Simulation summary

Y2Sb in P4/nmm by r²SCAN -> density of states within about 0.2 eV of the Fermi energy 0.740 states/eV per atom, direction-averaged ωp 2.937 eV, in-plane Drude plasma frequency 3.482 eV, ωp ∥ c 1.274 eV, product of resistivity and electron mean free path, averaged over directions 21.32 10⁻¹⁶ Ω m², (ρλ)_ab 15.26 10⁻¹⁶ Ω m²
Sr₂OTe in P4/nmm by revPBE0 -> computed minimum direct band gap 3.581 eV
antimony pentoxide in C2/c by r²SCAN -> lowest optical-branch frequency at the BZ center (negative for an imaginary mode) 118.0 cm-1
Au4CuSn3 in Pmm2 by LDA (remark: doubtful: it relaxed to a cell whose proportions differ from the given one's by over 8%) -> density of states within about 0.2 eV of the Fermi energy 0.304 states/eV per atom
ordered Sr₀.₇₅Ba₀.₂₅S in Pm3̄m by SevenNet-l3i5+D3(BJ) (machine-learned potential) -> polycrystalline shear modulus in the Voigt-Reuss-Hill approximation 25.11 GPa, aggregate Young's modulus Y (VRH) 64.14 GPa, stiffness matrix element C11 103.2 GPa, stiffness matrix element C12 20.30 GPa, stiffness matrix element C44 17.75 GPa, Poisson's ratio (Hill) 0.277
AgBiF₄ in I4₁/amd, biaxially strained by +1.6% in the (001) plane by PET-MAD-S 1.6 (machine-learned potential) (remark: without LO-TO splitting) -> ω_max(Γ) 419 cm-1
CuAl2-type Ta₂Ni by HSE -> lowest optical-branch frequency at the BZ center (negative for an imaginary mode) 62.74 cm-1
Au₃Ag₂ in I4/mmm by r²SCAN -> atomic volume 17 Å3/atom
Ag₂CdSnSe₄ in I4̄2m, biaxially strained by +3% in the (110) plane by PET-OMat-S (machine-learned potential) -> atomic volume 30 Å3/atom
cadmium pyrovanadate in C2/m by HSE -> computed band-gap energy 3.9 eV
NbNiPt in C2/c, +3% biaxial strain in the (001) plane by r²SCAN (remark: without LO-TO splitting) -> ω_max(Γ) 268 cm-1
CaCoS₂O₈ in C2/m by B3LYP (remark: without LO-TO splitting) -> ω_max(Γ) 1226 cm-1